DFT results

## pristine (111) facet of Cu, ordered monolayer of the phosphonic acid C10H6F17O3P (R-PO(OH)2 → RPO3* + H2, R = 1H,1H,2H,2H-perfluorodecyl), 2.6 × 10¹⁴ molecules/cm², 1 per cell
rev-vdW-DF2 results
remark: this kind of calculation missed its lab check; such changes were mostly too negative
work function shift relative to the uncoated surface: 0.86 eV